- Ni₃Co₄Fe₇ (P4/mmm), under uniaxial strain of -2.25% in the [001] direction: EAM (force field) atomic volume 11.4 A^3/atom
- Al₄Au₄ZrBa (P4mm), at p = 2 GPa: DFT-PBE lattice parameter a 4.376 Å, cell length c 10.59 Å, mass per unit volume 9.210 g/cm³, nearest-neighbor distance averaged over all atoms 2.677 Å, minimum first-shell distance around Zr 3.284 Å, longest Zr–X distance (X = first-shell neighbor) 3.320 Å
- MoWPb₂O₈ (I-4), (100) plane strained biaxially by +3%, remaining dimensions unchanged: optB88-vdW (remark: doubtful) electron effective mass 1.14 mₑ
- CdAs (P63mc): DFT-PBE atomic volume 27.3 A^3/atom
- La2NiS4 (I4/mmm), -3% uniaxial strain along [001]: DFT-HSE06 net magnetic moment μ 0.10 μ_B/atom
- GaSb (Fm-3m): DFT-PBE mass per unit volume 6.545 g/cm³, nearest-neighbor distance averaged over all atoms 2.896 Å, lattice parameter a 5.792 Å, mean bond length between the Ga site and its 6 nearest neighbours 2.896 Å; vs experiment: GaSb (F-43m): density = 5.6137 g/cm³ (single crystal, 298 K)
- ordered LiCl₀.₂Br₀.₈ (I4/mmm): DFT-PBE atomic volume 20.2 A^3/atom
- Ca2AuGaO4 (P4/mmm): WC (remark: doubtful: it includes the strain energy of another functional's geometry) formation enthalpy -1.71 eV per atom
- α-potassium borohydride (F-43m), under uniaxial strain of +1% in the [110] direction: DFT-PBE (remark: doubtful) electron effective mass 0.70 mₑ
- AlGa₄In₃As₈ (Pm): DFT-PBE formation enthalpy -0.30 eV per atom
- ordered Mg₀.₅Zn₀.₅O (Cm), under uniaxial strain of +1.5% in the [100] direction: DFT-PBE hole effective mass (harmonic mean over directions) 0.856 mₑ, energy relative to the unstrained structure 0.939 meV per atom, stress along the uniaxial loading direction (positive for tension) 1.760 GPa
- Sn₂Pb₂Cu (Ccc2): DFT-PBEsol formation enthalpy 0.05 eV per atom
- Mn₂V (P6₃/mmc): SevenNet-l3i5 (machine-learned potential) lowest zone-center optical phonon frequency (negative if imaginary) 99.64 cm-1
- K₁₀N₃I (P-6m2), +3.6% [0001] uniaxial strain, lateral dimensions fixed: CHGNet 0.3.0+D3(BJ) (machine-learned potential) energy relative to the unstrained structure 3.088 meV per atom, stress along the uniaxial loading direction (positive for tension) 0.777 GPa
- HfGe₂SiO₈ (Pm): MACE-MPA-0 (machine-learned potential) atomic volume 10.0 A^3/atom
- LaScBr4Cl2 (Pm), +1.5% uniaxial strain along [001]: DFT-r2SCAN longest La–X distance (X = first-shell neighbor) 3.592 Å, mean strain normal to the load axis -0.332 %
- Al3PAs2 (Imm2): GFN1-xTB (tight binding) atomic volume 21.5 A^3/atom
- 2H delafossite CuYO₂: DFT (LDA) electron effective mass 0.72 mₑ
- ordered W₀.₅Mo₀.₅ (Amm2), under uniaxial strain of -0.75% in the [010] direction: EAM (force field) energy relative to the unstrained structure 1.075 meV per atom, stress along the uniaxial loading direction (positive for tension) -2.901 GPa
- Ga₂InN₃ (P6₃mc), -1% biaxial strain parallel to (0001): GFN1-xTB (tight binding) atomic volume 14.1 A^3/atom
- GeFe₂O₄ (I-42m): PET-OMat-S (machine-learned potential) (remark: not the ground state; doubtful: it relaxed to a cell whose proportions differ from the given one's by over 8%) bulk modulus K 76 GPa; vs experiment: GeFe2O4 (Fd-3m): bulk modulus = 196 GPa
- aluminum tantalate (AlTaO₄) (Cmc2₁), under uniaxial strain of -3% in the [001] direction: DFT-PBE lattice parameter a 3.658 Å, unit cell dimension b 16.20 Å, cell length c 4.875 Å, mass per unit volume 6.254 g/cm³, nearest-neighbor distance averaged over all atoms 1.846 Å, minimum first-shell distance around O 1.809 Å; vs experiment: unstrained AlTaO4 (alumotantite, Pbcn): density = 7.47 g/cm³
- BaScGeH (P-6m2): DFT-PBE atomic volume 23.1 A^3/atom
- rutile-type tungsten dioxide: DFT-r2SCAN (remark: doubtful) near-Fermi-level density of states (DOS, window half-width ≈ 0.2 eV) 0.272 states/eV per atom